TiSiO4 (Cmmm, orthorhombic); PBEsol; hole effective mass m_h* harmonically averaged over directions: 1.778 m₀; VRH shear modulus G: 149.7 GPa; E_VRH: 375.9 GPa; Poisson's ratio ν_H in the Hill approximation: 0.256; aggregate compressional wave velocity V_P: 10.36 km s⁻¹
ScGaO3 (C2/m, monoclinic); PBEsol (remark: doubtful); hole effective mass m_h* harmonically averaged over directions: 1.991 m₀